First-principles data

* amorphous SiO2 with 4.1 OH per 100 Å² of surface, reaction O-H* + Mo(PhEt)2 → O-Mo(PhEt)(PhEt·H)* (Mo(PhEt)2 = bis(ethylbenzene)molybdenum) at a full inhibitor layer of bis(dimethylamino)dimethylsilane (bound by SiMe2(NMe2)2 + H* → SiC4H12N* + C2H7N; 2.1 per nm²), A = 1.45 nm², P = 10 Pa: transition-state theory on optB88-vdW//r2SCAN+rVV10 (remark: not checked against measurements; one patch of a glass that a learned potential made; the product can fall back, so it assumes a further step that takes 1 s; the slab has a lower form; with estimated vibrations) log10 of the net rate per site in s⁻¹, ignoring competing reactions (150 °C) -20.7, log10 of the net rate per site in s⁻¹, ignoring competing reactions (250 °C) -19.7, log10 of the net rate per site in s⁻¹, ignoring competing reactions (350 °C) -19.1
* clean Ru(0001), reaction [C5H5N]* + Ru(PhEt)(Et-chd) → [C5H5N]Ru(PhEt)* + Et-chd (Ru(PhEt)(Et-chd) = (1-ethyl-1,4-cyclohexadiene)(ethylbenzene)ruthenium) at a full inhibitor layer of pyridine (bound by pyridine → pyridine*; 2.5 per nm²), A = 1.57 nm², P = 10 Pa: transition-state theory on optB88-vdW//r2SCAN+rVV10 (remark: not checked against measurements; a spectator ligand has slipped on or left its metal; from a constrained structure, not a true saddle; with estimated vibrations) log10 of the net rate per site in s⁻¹, ignoring competing reactions (150 °C) -11.1, log10 of the net rate per site in s⁻¹, ignoring competing reactions (250 °C) -9.0, log10 of the net rate per site in s⁻¹, ignoring competing reactions (350 °C) -7.6